| formula | symmetry | method | result |
|---|---|---|---|
| RbNa₂UBr₆ | R3 | hybrid DFT (HSE06) | theoretical band gap 3.14 eV |
| Ba₃Sr₃Ca₈ | C2/m | DFT (r2SCAN) | elastic constant (C11) 16.3 GPa; elastic constant (C12) 11.9 GPa; elastic constant (C13) 9.8 GPa; elastic constant (C22) 20.8 GPa; elastic constant (C23) 9.7 GPa; elastic constant (C33) 19.9 GPa |